Simulation summary

| crystal | symmetry | case | method | WF [eV] |
|---|---|---|---|---|
| (010) Sr<sub>2</sub>Cu surface | #62 | 8.6 Å thin film | HSE06 | 2.70 |